First-principles data

r2SCAN predicts that a (01-12) slab of CuLuO2 [R-3m] has an ionization energy of 4.70 eV.

r2SCAN+rVV10 predicts that a (0001) slab of Bi3YTe6 [R-3m] has an ionization energy of 5.86 eV.

r2SCAN+rVV10 gives a (0 1 0) slab of HgMg2Te3 [Cc] an ionization energy of 5.86 eV.

r2SCAN gives a (1 0 0) slab of cubic germanium telluride [Fm-3m] an ionization energy of 4.40 eV.